DFT results

Rb₂GeF₂Cl₄ (space group I4/mmm) by SevenNet-l3i5 (machine-learned potential) (remark: without LO-TO splitting) -> top zone-centre optical mode 537 cm⁻¹